formula & symmetry & case & theory & remark & formation energy [eV] \\
\hline
Pt6AgIn & P4/mmm & neutral Pt-on-In antisite, 32-atom cell, from the pure elements & r²SCAN & - & 1.6 \\
GaIr$_4$La$_2$Si$_3$ & P$\bar{4}$m2 & neutral $\mathrm{V_{Ir}}$ defect (site 2 of 3), 30-atom cell, from the pure elements & BLYP & doubtful: it includes the strain energy of another functional's geometry & 1.9 \\
In$_2$Cu$_2$Ni$_2$TiHf & P$\bar{4}$m2 & neutral $\mathrm{Ti_{Hf}}$ defect, 32-atom cell, from the pure elements & GGA-PBEsol & - & 0.2 \\
Co2PtNi & P4/mmm & neutral N interstitial, 32-atom cell, from the pure elements & MACE-MPA-0 (machine-learned potential) & - & 0.4 \\
YSeF & P4/nmm & neutral $\mathrm{V_{F}}$ defect, 24-atom cell, from the pure elements & HSE & doubtful: it includes the strain energy of another functional's geometry & 6.0 \\
SnAuPd$_2$ & P4/mmm & neutral $\mathrm{V_{Pd}}$ defect (next to 4 Au, 4 Pd and 4 Sn), 32-atom cell, from the pure elements & MACE-MPA-0 (machine-learned potential) & - & 0.9 \\
Ga$_3$PAsSb & P3m1 & neutral $\mathrm{V_{As}}$ defect (site 1 of 2), 36-atom cell, from the pure elements & r2SCAN+D3(BJ)-ATM & - & 3.7 \\
Ga$_3$Ni$_4$Y$_2$Si & P$\bar{4}$m2 & neutral $\mathrm{V_{Y}}$ defect, 30-atom cell, from the pure elements & MACE-MPA-0 (machine-learned potential) & doubtful & 4.0 \\
TiSi$_4$C$_5$ & Cm & neutral $\mathrm{C_{Si}}$ defect (site 4 of 4), 30-atom cell, from the pure elements & r²SCAN & - & 4.1 \\
Bi$_3$Ba$_7$O$_2$ & I4/mmm & neutral $\mathrm{V_{Bi}}$ defect (12-fold site), 24-atom cell, from the pure elements & HSE & doubtful: it includes the strain energy of another functional's geometry & 4.4 \\
HgGeTe & P3m1 & neutral Ge vacancy, 27-atom cell, from the pure elements & GGA-PBEsol & - & 0.4 \\
HfMn4Ga & F-43m & neutral Hf vacancy, 24-atom cell, from the pure elements & r²SCAN & doubtful: the cell may not be fully relaxed & 3.7 \\
AlPdY & Pnma & neutral $\mathrm{Al_{i}}$ defect, 24-atom cell, from the pure elements & PET-OMAD-S (machine-learned potential) & - & 2.2 \\
In$_9$Ag$_2$Sr$_3$ & C2/m & neutral $\mathrm{In_{i}}$ defect, 28-atom cell, from the pure elements & GGA-PBEsol & - & 1.4 \\
La4BiAsSe2 & P2/m & neutral As interstitial, 32-atom cell, from the pure elements & PET-MAD-S 1.6 (machine-learned potential) & - & 1.7 \\
Pt5TlP & P4/mmm & neutral Tl-on-Pt antisite (11-fold site), 28-atom cell, from the pure elements & optPBE-vdW & doubtful: it includes the strain energy of another functional's geometry & 2.8 \\
IrGeSe & P$\bar{1}$ & neutral $\mathrm{Ge_{Ir}}$ defect, 36-atom cell, from the pure elements & LDA & doubtful: it includes the strain energy of another functional's geometry & 2.4 \\
In$_2$Pd$_4$Mg$_3$ & P$\bar{3}$m1 & neutral $\mathrm{Pd_{In}}$ defect, 36-atom cell, from the pure elements & HSE & doubtful: it includes the strain energy of another functional's geometry & 0.4 \\
Zr6MnSn2 & P-62m & neutral Zr-on-Sn antisite, 27-atom cell, from the pure elements & LDA & doubtful: it includes the strain energy of another functional's geometry & 1.8 \\
Sn5S6Se4 & P-3m1 & neutral Se vacancy (site 2 of 2), 45-atom cell, from the pure elements & r2SCAN+D3(BJ) & - & 1.5 \\
In3AlSb4 & Amm2 & neutral Sb vacancy (next to 2 Al and 2 In), 32-atom cell, from the pure elements & r2SCAN+D3(BJ)-ATM & - & 3.1 \\
InCu$_2$AuS$_4$ & I$\bar{4}$2m & neutral $\mathrm{V_{Au}}$ defect, 32-atom cell, from the pure elements & mBEEF & doubtful: it includes the strain energy of another functional's geometry & 0.9 \\
SnGaBiTe & R3m & neutral $\mathrm{Ga_{Bi}}$ defect, 28-atom cell, from the pure elements & HSE06+D3(BJ) & doubtful: it includes the strain energy of another functional's geometry & 0.7 \\
Cu$_3$Co$_3$S$_8$ & R$\bar{3}$m & neutral $\mathrm{V_{Co}}$ defect, 28-atom cell, from the pure elements & HSE & doubtful: it includes the strain energy of another functional's geometry & 3.3 \\
Zr$_4$Sr$_4$O$_{11}$ & P1 & neutral $\mathrm{V_{Zr}}$ defect (site 3 of 4), 38-atom cell, from the pure elements & vdW-DF3-opt2 & doubtful: it includes the strain energy of another functional's geometry & 1.6 \\
ordered PbSe$_{0.5}$Te$_{0.5}$ & Pmm2 & neutral $\mathrm{Te_{i}}$ defect, 32-atom cell, from the pure elements & GGA-PBEsol & - & 1.6 \\
ordered Ta$_{0.375}$Nb$_{0.625}$P & P1 & neutral $\mathrm{V_{Nb}}$ defect (site 1 of 3), 32-atom cell, from the pure elements & r2SCAN+D3(BJ)-ATM & doubtful: it includes the strain energy of another functional's geometry & 5.0 \\
NiCo$_2$TiSi$_5$ & P3m1 & neutral $\mathrm{V_{Ni}}$ defect, 36-atom cell, from the pure elements & HSE & doubtful: it includes the strain energy of another functional's geometry & 2.9 \\
HgZn4S4Se & Cm & neutral Zn vacancy (site 4 of 4), 30-atom cell, from the pure elements & HSE & doubtful: it includes the strain energy of another functional's geometry & 5.2 \\
Cu$_3$Ag$_4$ & R$\bar{3}$m & neutral $\mathrm{N_{i}}$ defect, 28-atom cell, Cu-rich & GGA-PBEsol & - & 1.0 \\
Cd$_4$CsP$_3$ & P4/mmm & neutral $\mathrm{V_{P}}$ defect (4-fold site), 32-atom cell, from the pure elements & r²SCAN & doubtful & 1.6 \\
Sn$_2$CuSeS$_3$ & R$\bar{3}$m & neutral $\mathrm{V_{Cu}}$ defect, 28-atom cell, from the pure elements & GGA-PBEsol & - & 0.1 \\